[MACE-MPA-0 (machine-learned potential)] Cd2ZrSiO6 in #225: mean atomic volume = 12 Å^3/atom
[rev-vdW-DF2] Ge2SbScSe5 in #156: mean atomic volume = 24 Å^3/atom
[MACE-MPA-0 (machine-learned potential)] GeSi3C6 in Cm, +2% biaxial strain in the (001) plane (remark: doubtful: this method may have relaxed the cell to another structure than the given one): mean atomic volume = 10 Å^3/atom
[PBE] NbReB in #69, uniaxially strained by +3% along [001]: mean atomic volume = 13 Å^3/atom
[r²SCAN] TiWGe in #189, at 3 GPa: mean atomic volume = 15 Å^3/atom
[rev-vdW-DF2] SnZrMoSe6 in #156: mean atomic volume = 24 Å^3/atom
[LDA] Al2PSb in #160, under biaxial strain of -1.5% in the (10-10) plane: mean atomic volume = 24 Å^3/atom
[PBEsol] CdMnS2 in Cm, -2.4% uniaxial strain along [010]: mean atomic volume = 22 Å^3/atom